Computed values

Within PBEsol ΔSCF on r2SCAN+rVV10 geometries, a surface Ir atom (bonded to 9 Ir, and to W of the adsorbate; level with the adsorbate-free surface's top heavy atom) beside intact adsorbed WCl5 on clean Ir(111) surface (at a coverage of 0.98/nm²) (remark: its lab check passed, but had no case like this) is found to have an Ir 4f7/2 binding energy (referenced to the Fermi level, calibrated to one measured line) of 60.61 eV and a XPS chemical shift of Ir 4f7/2 from the substrate component of -0.19 eV.